DFT results

We ran DFT-r2SCAN on La1 P2 Rh2 (I4/mmm) and found that its electronic DOS in a window of about ±0.2 eV centered on the Fermi energy is 0.400 states/eV per atom. When Ca2 Ga2 La1 Zn2 (R-3m) is calculated with DFT-PBEsol, the electronic DOS in a window of about ±0.2 eV centered on the Fermi energy is 0.488 states/eV per atom, the Hill shear modulus is 26.94 GPa, the aggregate Young's modulus Y (VRH) is 62.65 GPa, the elastic constant C<sub>11</sub> is 108.8 GPa, the elastic constant C<sub>12</sub> is 17.53 GPa and the elastic constant C<sub>13</sub> is 20.29 GPa. When Bi1 Co2 O6 (P-31m) is calculated with r2SCAN+rVV10, the electronic DOS in a window of about ±0.2 eV centered on the Fermi energy is 0.527 states/eV per atom, the spin polarization around the Fermi energy is -72.43 % and the largest atomic spin magnetic moment is 0.447 Bohr magnetons. We ran DFT-HSE06 on Fe1 Mo2 Ta3 (P4/mmm) and found that its electronic DOS in a window of about ±0.2 eV centered on the Fermi energy is 0.511 states/eV per atom, its spin polarization around the Fermi energy is 16.79 % and its largest atomic spin magnetic moment is 2.345 Bohr magnetons. When a (110) slab of Fe4 Pt5 V1 (P4/mmm) (7.6 Å film) is calculated with DFT-r2SCAN, the electronic DOS in a window of about ±0.2 eV centered on the Fermi energy is 0.854 states/eV per atom, the spin polarization around the Fermi energy is -34.06 % and the largest atomic spin magnetic moment is 3.497 Bohr magnetons. We ran DFT-PBEsol on a (010) slab of In2 Pt5 (Cccm) (12.2 Å film) and found that its electronic DOS in a window of about ±0.2 eV centered on the Fermi energy is 0.608 states/eV per atom. We ran DFT-PBEsol on Ag4Zn5Al (P4/mmm) and found that its electronic DOS in a window of about ±0.2 eV centered on the Fermi energy is 0.277 states/eV per atom. We ran DFT-PBEsol on a (11-20) slab of Co2 La1 (P6/mmm) (5.8 Å film) and found that its electronic DOS in a window of about ±0.2 eV centered on the Fermi energy is 1.454 states/eV per atom, its spin polarization around the Fermi energy is -52.90 % and its largest atomic spin magnetic moment is 1.296 Bohr magnetons. We ran SOGGA on a (001) slab of Ir1 Si1 Sr1 (P2<sub>1</sub>3) (6.4 Å film) and found that its electronic DOS in a window of about ±0.2 eV centered on the Fermi energy is 0.453 states/eV per atom. We ran DFT (LDA) on a (001) slab of Ge1 Pt1 Zr1 (Pnma) (7.7 Å film) and found that its electronic DOS in a window of about ±0.2 eV centered on the Fermi energy is 0.741 states/eV per atom. We ran DFT-PBEsol on a (11-20) slab of Au1 C2 Cr4 Ga1 (P-6m2) (5.7 Å film) and found that its electronic DOS in a window of about ±0.2 eV centered on the Fermi energy is 0.906 states/eV per atom, its spin polarization around the Fermi energy is 21.06 % and its largest atomic spin magnetic moment is 1.912 Bohr magnetons. We ran r2SCAN+SOC on a (110) slab of Ru3 Sc4 Si1 (P4/mmm) (4.6 Å film) and found that its electronic DOS in a window of about ±0.2 eV centered on the Fermi energy is 0.849 states/eV per atom. We ran DFT-r2SCAN on a (100) slab of Al1 Cu1 Nb1 (I4mm) (7.2 Å film) and found that its electronic DOS in a window of about ±0.2 eV centered on the Fermi energy is 0.655 states/eV per atom. We ran HSE12s on Pt1 Ru1 (R-3m) and found that its electronic DOS in a window of about ±0.2 eV centered on the Fermi energy is 0.758 states/eV per atom and its average electron speed at the Fermi level is 6.851 10⁵ m/s. When a (100) slab of Co1 Ir8 Rh2 (C2/m) (13.2 Å film) is calculated with DFT-PBEsol, the electronic DOS in a window of about ±0.2 eV centered on the Fermi energy is 1.255 states/eV per atom, the spin polarization around the Fermi energy is -2.36 % and the largest atomic spin magnetic moment is 1.150 Bohr magnetons. When ZrIrCuAl (F-43m) is calculated with MS1, the electronic DOS in a window of about ±0.2 eV centered on the Fermi energy is 0.652 states/eV per atom and the average electron speed at the Fermi level is 3.797 10⁵ m/s. When Ir1 Ni5 (Amm2) is calculated with DFT-PBEsol, the electronic DOS in a window of about ±0.2 eV centered on the Fermi energy is 1.796 states/eV per atom, the spin polarization around the Fermi energy is -56.41 %, the Hill shear modulus is 90.31 GPa, the aggregate Young's modulus Y (VRH) is 241.3 GPa, the largest atomic spin magnetic moment is 0.785 Bohr magnetons and the Poisson's ratio from the Hill-averaged bulk and shear moduli is 0.336. When a (0001) slab of Ag1 Cu8 (R-3) (18.8 Å film) is calculated with DFT-HSE06, the electronic DOS in a window of about ±0.2 eV centered on the Fermi energy is 0.233 states/eV per atom. We ran DFT-PBEsol on a (101) slab of As2 Ca1 Co2 (I4/mmm) (7.4 Å film) and found that its electronic DOS in a window of about ±0.2 eV centered on the Fermi energy is 0.595 states/eV per atom and its largest atomic spin magnetic moment is 0.000 Bohr magnetons. When the (100) surface of Nb2Si (I4/mcm) (12.3 Å film) is calculated with DFT-PBEsol, the electronic DOS in a window of about ±0.2 eV centered on the Fermi energy is 0.893 states/eV per atom. We ran DFT-r2SCAN on a slab model of the (110) surface of Al1 La3 Zn2 (about 13 Å thick) and found that its electronic DOS in a window of about ±0.2 eV centered on the Fermi energy is 0.790 states/eV per atom. When a (110) slab of Al2 Co5 Ti3 (P4/mmm) (6.2 Å film) is calculated with DFT-PBEsol, the electronic DOS in a window of about ±0.2 eV centered on the Fermi energy is 0.622 states/eV per atom and the largest atomic spin magnetic moment is 0.000 Bohr magnetons. When a (10-10) slab of Ga2 Ru1 Y6 (P-62m) (20.0 Å film) is calculated with optPBE-vdW, the electronic DOS in a window of about ±0.2 eV centered on the Fermi energy is 1.171 states/eV per atom. When a (110) slab of Ga1 Pd1 Rh1 Zn1 (P4mm) (6.4 Å film) is calculated with HSE12, the electronic DOS in a window of about ±0.2 eV centered on the Fermi energy is 0.228 states/eV per atom.